{"formula": "Ru2PtAg(11-20) surface", "sg": "R3m", "case": "4.1 Å film", "xc": "r²SCAN+SOC", "work function Φ [eV]": 4.5}